First-principles data

The point defect Ge_Y in cubic Y2O3 (Ia-3) (Y site, CN = 6 (O), d_avg = 2.28 Å, M = 1 μB (q = 0), 0 μB (q = -1)) was studied in DD-r2SCAN (remark: one charge is never the lowest (negative U)), where its (0/−1) defect level above the top of the valence band equals 3.90 eV and its (0/−1) defect level below the bottom of the conduction band equals 2.92 eV.